1. Cd3HgZn2S6 (P3m1, no. 156), P substitutional on S (P_S) (site 5 of 6), 1-in-18 replacement: LDA (remark: doubtful) net μ_spin per cell 0.308 Bohr magnetons, largest on-site spin moment 0.033 Bohr magnetons
2. In2Ga2SeTe3 (P3m1), Cd substituting for In (site 1 of 2), 1 in 8: OFR2 (remark: doubtful: the moment doesn't fit the electron count, so bands are partly filled on this k-mesh) net μ_spin per cell 0.775 Bohr magnetons, largest on-site spin moment 0.046 Bohr magnetons
3. Si2N2O (Cmc21), Ir substituting for Si, 1 in 24: r²SCAN (remark: doubtful: the cell isn't fully relaxed) net μ_spin per cell 1 Bohr magnetons, largest on-site spin moment 0.433 Bohr magnetons
4. Li3NbO4 (I-43m, no. 217), Pb substitutional on Li (Pb_Li), 1-in-12 replacement: TASK net μ_spin per cell 0.999 Bohr magnetons, largest on-site spin moment 0.451 Bohr magnetons
5. Ba5Nb4O15 (P-3m1), Sc substituting for Nb (3-fold site), 1 in 4: LDA+U net μ_spin per cell 2 Bohr magnetons, largest on-site spin moment 0.636 Bohr magnetons
6. CrTi2ZrN4 (P4/mmm), Nb substituting for Zr, 1 in 4: HSE (remark: doubtful) net μ_spin per cell 6.901 Bohr magnetons
7. BaPbHf2O6 (Amm2, no. 38), In substitutional on Hf (In_Hf), 1-in-6 replacement: BLYP net μ_spin per cell 0.933 Bohr magnetons, largest on-site spin moment 0.081 Bohr magnetons
8. CuCr4AlSe8 (F-43m, no. 216), I substitutional on Se (I_Se) (next to 3 Cr and 1 Cu), 12.5% I doping: GGA-PBEsol (remark: doubtful: the moment doesn't fit the electron count, so bands are partly filled on this k-mesh) net μ_spin per cell 12.53 Bohr magnetons, largest on-site spin moment 3.044 Bohr magnetons
9. Cd7ZnS2Se6 (Pm, no. 6), As substitutional on S (As_S) (next to 3 Cd and 1 Zn), 1-in-4 replacement: LDA (remark: doubtful) net μ_spin per cell 0.335 Bohr magnetons, largest on-site spin moment 0.166 Bohr magnetons
10. InGaAl2Sb4 (Amm2), neutral Sb vacancy (site 2 of 6), 32-atom cell: LDA (remark: doubtful) net μ_spin per cell 0.400 Bohr magnetons, largest on-site spin moment 0.084 Bohr magnetons
11. C (Fd-3m, no. 227), substitutional Ga (Ga_C), 1-in-54 replacement: HSE03 (remark: doubtful) net μ_spin per cell 0.250 Bohr magnetons, largest on-site spin moment 0.049 Bohr magnetons
12. Na4MoN2O2 (P-1, no. 2), Cl substitutional on O (Cl_O) (4-fold site), 1-in-8 replacement: EV93 net μ_spin per cell 1 Bohr magnetons, largest on-site spin moment 0.595 Bohr magnetons
13. Sr2AlO3H (I4mm, no. 107), neutral vacancy on the Al sublattice (V_Al), 35-site supercell: LDA (remark: doubtful: the moment doesn't fit the electron count, so bands are partly filled on this k-mesh) net μ_spin per cell 2.85 Bohr magnetons, largest on-site spin moment 0.390 Bohr magnetons
14. rock-salt GaN (Fm-3m, no. 225), W substitutional on Ga (W_Ga), 1-in-16 replacement: PBEsol+SOC (remark: doubtful: the moment doesn't fit the electron count, so bands are partly filled on this k-mesh) net μ_spin per cell 2.117 Bohr magnetons, largest on-site spin moment 1.493 Bohr magnetons, largest single-atom μ_orb (magnitude) 0.372 Bohr magnetons
15. NaAgV2O4F4 (P2/c), neutral Ag vacancy, 48-atom cell: r²SCAN net μ_spin per cell 1 Bohr magnetons, largest on-site spin moment 0.244 Bohr magnetons
16. ilmenite-type ZnTiO3, C substitutional on O (C_O), 1-in-24 replacement: r²SCAN net μ_spin per cell 2 Bohr magnetons, largest on-site spin moment 0.995 Bohr magnetons
17. SrCuSF (P4/nmm, no. 129), Se substitutional on F (Se_F), 1-in-8 replacement: LDA+U (remark: doubtful) net μ_spin per cell 0.000 Bohr magnetons, largest on-site spin moment 0.000 Bohr magnetons
18. ZnP2O4H4 (Pmma, no. 51), neutral P self-interstitial (P_i), 44-site supercell: rVV10 net μ_spin per cell 1 Bohr magnetons, largest on-site spin moment 0.125 Bohr magnetons
19. Y2MnZrS6 (R3), neutral S vacancy (site 2 of 2), 30-atom cell: GGA-PBEsol net μ_spin per cell 13 Bohr magnetons, largest on-site spin moment 4.015 Bohr magnetons
20. ordered Ta0.5Nb0.5C (P-6m2, no. 187), Cr substitutional on Nb (Cr_Nb), 1-in-8 replacement: LDA (remark: doubtful) net μ_spin per cell 0.947 Bohr magnetons
21. CsCl2 (I4/mmm), Sr substituting for Cs, 1 in 10: LDA net μ_spin per cell 1 Bohr magnetons, largest on-site spin moment 0.454 Bohr magnetons
22. CrAs2 (Pnn2, no. 34), neutral Cu in an interstitial position (Cu_i), 36-site supercell: SCAN+rVV10 (remark: doubtful) net μ_spin per cell 0.447 Bohr magnetons, largest on-site spin moment 2.624 Bohr magnetons
23. LiH2N, neutral vacancy on the H sublattice (V_H) in a sheet, 48-site supercell: r²SCAN net μ_spin per cell 1 Bohr magnetons
24. Ba2LaRuO6 (P-1, no. 2), Co substitutional on Ru (Co_Ru), 1-in-4 replacement: r2SCAN+rVV10 (remark: not the ground state) net μ_spin per cell 11 Bohr magnetons, largest on-site spin moment 1.805 Bohr magnetons
25. Sc4InGaN6 (Pmm2, no. 25), neutral vacancy on the Sc sublattice (V_Sc) (site 4 of 4), 24-site supercell: WC (remark: doubtful) net μ_spin per cell 0.357 Bohr magnetons, largest on-site spin moment 0.106 Bohr magnetons
26. CuAuF5 (C2/c, no. 15), Li substitutional on Cu (Li_Cu), 1-in-4 replacement: optB88-vdW (remark: doubtful: the moment doesn't fit the electron count, so bands are partly filled on this k-mesh) net μ_spin per cell 1.22 Bohr magnetons, largest on-site spin moment 0.409 Bohr magnetons
27. cubic InN, Re substitutional on In (Re_In), 1-in-16 replacement: GGA-PBEsol (remark: doubtful: the moment doesn't fit the electron count, so bands are partly filled on this k-mesh) net μ_spin per cell 0.963 Bohr magnetons, largest on-site spin moment 0.474 Bohr magnetons
28. VPtSe4, W substitutional on vanadium (W_V) in a sheet, 1-in-6 replacement: r²SCAN net μ_spin per cell 5.005 Bohr magnetons, largest on-site spin moment 1.417 Bohr magnetons
29. MgMn2P2O8F2 (P1, no. 1), neutral vacancy on the Mn sublattice (V_Mn) (site 2 of 2), 30-site supercell: LAK net μ_spin per cell 9 Bohr magnetons, largest on-site spin moment 2.972 Bohr magnetons
30. BaCdP2O7 (P-1, no. 2), N substitutional on O (N_O) (site 2 of 7), 1-in-28 replacement: r²SCAN net μ_spin per cell 1 Bohr magnetons, largest on-site spin moment 0.538 Bohr magnetons
31. CaVO2 (C2/m, no. 12), Nb substitutional on vanadium (Nb_V), 1-in-8 replacement: r²SCAN (remark: doubtful) net μ_spin per cell 0.000 Bohr magnetons
32. spinel Ni2GeO4, In substitutional on Ni (In_Ni), 1-in-8 replacement: r2SCAN+rVV10 (remark: doubtful: the moment doesn't fit the electron count, so bands are partly filled on this k-mesh) net μ_spin per cell 13.29 Bohr magnetons, largest on-site spin moment 1.663 Bohr magnetons